Calculated properties

crystal & system & method & remark & activation energy of the vacancy hop relative to that of Ti itself (difference in barriers minus vacancy binding) [eV] \\
\hline
Zr_Ti in a-Ti$_{42}$Si$_8$N$_{50}$ & mean over sites & RPBE on r²SCAN geometries & not checked against measurements; a learned potential made the glass; other atoms move most in some hops; sites were chosen for an easy hop of the host's atom & -0.23 \\